| crystal | space group | system | functional | γ_surf [J/m²] |
|---|---|---|---|---|
| Mg2WO5 | Cmcm | (110) surface | r²SCAN | 0.73 |
| hafnium zirconium carbide (HfZr2C2) | Fddd, no. 70 | (100) surface plane | r²SCAN | 1.95 |
| iron cobalt silicide (Fe8Co2Si) | C2/m, no. 12 | (601) surface plane | r²SCAN | 2.44 |
| bismuth gallium selenide (Bi2Ga2Se5) | P-3m1, no. 164 | (0001) surface plane | r2SCAN+rVV10 | 0.15 |
| intermetallic CaCuIn2 | Cmcm, no. 63 | (130) surface plane | PBEsol | 0.83 |
| La4O4S2Se | Amm2, no. 38 | (100) surface plane | r²SCAN | 0.83 |
| scandium vanadium oxide (Sc2V3O8) | C2, no. 5 | (100) surface plane | r²SCAN | 0.92 |
| Dy5Sb2 | Cmcm | (001) surface | r2SCAN+rVV10 | 1.20 |
| praseodymium gallium oxide (PrGaO3) | R-3c, no. 167 | (10-14) surface plane | r²SCAN | 1.25 |
| silver zinc aluminum selenide (AgZn2AlSe4) | I-42m, no. 121 | (102) surface plane | r²SCAN | 0.43 |
| strontium hafnium titanium oxide (Sr4HfTi3O12) | Cmmm, no. 65 | (021) surface plane | r2SCAN+rVV10 | 1.59 |
| indium niobium sulfide (InNbS2) | P-6m2, no. 187 | (0001) surface plane | r2SCAN+rVV10 | 0.28 |